Computed values

[rev-vdW-DF2] reaction Ru(EtCp)2(g) + AlH(CH3)2(g) → RuAl(s) + 14/3 CH3CCH(g) + 5/12 C2H4(g) + 7/6 CH4(g) (remark: this method missed its lab check, putting depositions too far uphill): ZPE-uncorrected reaction energy (electronic energies only) = 6.37 eV, Gibbs free energy of reaction at 200 °C and 1 bar partial pressure of each gas = 2.62 eV, Gibbs free energy of reaction at 300 °C and 1 bar partial pressure of each gas = 1.90 eV, Gibbs free energy of reaction at 400 °C and 1 bar partial pressure of each gas = 1.19 eV